Computed values

orthorhombic Fe5Ir3(112) surface (space group Cmmm) | r2SCAN+rVV10 | work function: 4.60 eV
rhombohedral V3Mo3Si2(10-11) surface (space group R32) | DFT (r2SCAN) | work function: 4.10 eV
MnFeGa2 (space group I4/mmm), (100) surface | r2SCAN+rVV10 | work function: 4.64 eV
4H-BaRhO3(11-20) surface (space group P6_3/mmc) | DFT (r2SCAN) | work function: 4.73 eV